{"compound": "half-Heusler PdYSb", "system": "Sb-site Ge, growth conditions most conducive to defect formation", "method": "r²SCAN with HSE06 band edges", "formation energy with Fermi level at valence band top (charge 0) [eV]": 0.41, "formation energy with Fermi level at valence band top (charge -1) [eV]": 0.42}
{"compound": "(001) monoclinic InFe4BaO7 surface", "space_group": "P21", "system": "terminated by Fe over O, from the bulk band edges", "method": "hybrid DFT (HSE06)", "ionization energy [eV]": 5.13}
{"compound": "monoclinic Y2O3", "space_group": "C2/m", "system": "Cl on O's site, site 2a at 0 0 0, in the growth that favours it most", "method": "r²SCAN with HSE06 band edges", "formation energy with Fermi level in mid gap [eV]": -0.53}
{"compound": "R-Nb2O5", "space_group": "C2/m", "system": "(100) surface, ending in O over NbO, from the bulk band edges", "method": "DFT (r2SCAN)", "electron affinity [eV]": 4.48, "lab value": "Nb2O5 (phase not stated): electron affinity 4.25 eV"}
{"compound": "(001) orthorhombic Sc2SrSe4 surface", "space_group": "Pnma", "system": "terminated by Se over Sr", "method": "r²SCAN+rVV10", "tensile surface stress averaged over directions [N/m]": 0.3}
{"compound": "BiGaTe", "space_group": "Cm", "system": "O on Te's site, site 2a at 0.78 0 0.21, in the growth that favours it most", "method": "r²SCAN+rVV10 with HSE06 band edges", "formation energy with Fermi level at valence band top (charge 0) [eV]": 1.40, "formation energy with Fermi level at valence band top (charge -1) [eV]": 3.10, "formation energy with Fermi level at valence band top (charge -2) [eV]": 4.43}
{"compound": "(001) orthorhombic Sc5AsSe4 surface", "space_group": "Immm", "system": "terminated by ScSe over Se", "method": "DFT (r2SCAN)", "work function [eV]": 3.07}
{"compound": "LuCuO2", "space_group": "R-3m", "system": "(11-20) surface, ending in LuCuO2 over LuCuO2, from the bulk band edges", "method": "hybrid DFT (HSE06)", "electron affinity [eV]": 0.97}
{"compound": "orthorhombic MoCuTeO6", "space_group": "P21212", "method": "r²SCAN+rVV10", "energy above hull [meV/atom]": 25, "cohesive energy [eV/atom]": 4.78, "density [g/cm³]": 5.53, "formation energy with spin-orbit coupling [eV/atom]": -1.468}
{"compound": "(100) tetragonal WZr2Si2 surface", "space_group": "P4/mbm", "system": "terminated by Zr over Si", "method": "DFT (r2SCAN)", "outer atoms move out from slab middle (Zr) [Å]": -0.13}
{"compound": "Mg3Pd4In", "space_group": "I4/mmm", "system": "(101) surface, ending in Pd over Mg, Pd and In", "method": "DFT (r2SCAN)", "work function [eV]": 4.28}
{"compound": "(001) PbFCl-type LaSF surface", "system": "terminated by S over La", "method": "DFT (r2SCAN)", "outer atoms move out from slab middle (S) [Å]": 0.06}